DFT results

r2SCAN+rVV10 run on monoclinic Ho₅V₂O₁₂ (C2/m) finished: minimum VB1–VB2 splitting over states near the VBM = 1.27 eV, smallest principal effective mass of holes = 1.26 m_e, magnitude of the exchange splitting of the valence band edge = 1.23 eV, vertical energy spacing from the valence band edge to the next band below = 1.33 eV
r2SCAN meta-GGA run on orthorhombic Cs₂BaNb₂O₇ (Fmm2) finished: minimum VB1–VB2 splitting over states near the VBM = 0.01 eV, magnitude of the exchange splitting of the valence band edge = 0.00 eV
r2SCAN+rVV10 run on wadeite-type K₂TiSi₃O₉ finished: minimum VB1–VB2 splitting over states near the VBM = 0.00 eV, smallest principal effective mass of holes = 2.79 m_e, mh* along the heaviest direction = 6.42 m_e, magnitude of the exchange splitting of the valence band edge = 0.00 eV, vertical energy spacing from the valence band edge to the next band below = 0.11 eV
r2SCAN+rVV10 run on monoclinic Sr₂FeSbO₆ (C2/m) finished: minimum VB1–VB2 splitting over states near the VBM = 0.70 eV, smallest principal effective mass of holes = 0.51 m_e, magnitude of the exchange splitting of the valence band edge = 0.00 eV, vertical energy spacing from the valence band edge to the next band below = 0.80 eV